W (space group Im-3m), ordered alloy with Au on 1 of 16 W sites, neutral W15Au cell of symmetry Pm-3m, in tension along [100], other stresses relaxed; r2SCAN; ε_trans (⊥ load, ⊥ [010]) at ε_axial = +15%: -5.1 %; ε_trans (⊥ load, ⊥ [010]) at ε_axial = +16.3%: -5.6 %; ε_trans (⊥ load, ⊥ [010]) at ε_axial = +17.5%: -6.0 %; ε_trans (⊥ load, ⊥ [010]) at ε_axial = +18.1%: -6.3 %; ε_trans (⊥ load, ⊥ [010]) at ε_axial = +18.8%: -6.7 %; ε_trans (⊥ load, ⊥ [010]) at ε_axial = +20%: -7.3 %
InP (indium(III) phosphide) (space group F-43m, no. 216), periodically ordered alloy containing 1 S_P per 8 P lattice sites, neutral In8P7S cell of symmetry F-43m, in tension along [111], other stresses relaxed; r2SCAN; ε_trans along [1-10] at ε_axial = +1%: -0.3 %; ε_trans along [1-10] at ε_axial = +2.5%: -0.7 %; ε_trans along [1-10] at ε_axial = +5%: -1.3 %; ε_trans along [1-10] at ε_axial = +7.5%: -1.8 %; ε_trans along [1-10] at ε_axial = +10%: -2.3 %; ε_trans along [1-10] at ε_axial = +12.5%: -2.6 %
cubic InAs (indium(III) arsenide) (space group F-43m, no. 216), in compression along [110], other stresses relaxed; r2SCAN; transverse strain ε_[001] under an applied compressive strain of 0.8%: 0.4 %; transverse strain ε_[001] under an applied compressive strain of 2%: 1.1 %; transverse strain ε_[001] under an applied compressive strain of 4%: 2.1 %; transverse strain ε_[001] under an applied compressive strain of 6%: 3.1 %; transverse strain ε_[001] under an applied compressive strain of 8%: 4.0 %; transverse strain ε_[001] under an applied compressive strain of 10%: 5.0 %